Calculations on hexagonal Cu1 Si1 Ti1 [P63/mmc] with LDA (VWN) yield a density of states within about 0.2 eV of the Fermi energy of 0.431 states/eV per atom.
Calculations on monoclinic Mo1 Nb1 Se6 W1 [Cm] (at 2 GPa) with r²SCAN+D3(BJ) yield a density of states within about 0.2 eV of the Fermi energy of 0.384 states/eV per atom.
Calculations on monoclinic Li5 O4 Sb1 [C2/m] with TM yield a density of states within about 0.2 eV of the Fermi energy of 0.378 states/eV per atom.
With DFT (r2SCAN), we obtain for tetragonal Au1 Ba2 In7 [P-4m2] (remark: doubtful) a density of states within about 0.2 eV of the Fermi energy of 0.338 states/eV per atom.